Simulation summary

Q: What does r2SCAN+D3(BJ) give for Se-site P (PSe) (site 4 of 4) in Mo4S3Se4Te in Pm, monoclinic (1 out of 8)?
A: The substitution energy is 1.30 eV.

Task: estimate the PBEsol result for Sr5CdO6 in Pmmm.
Answer: mean electron mass 0.40 electron masses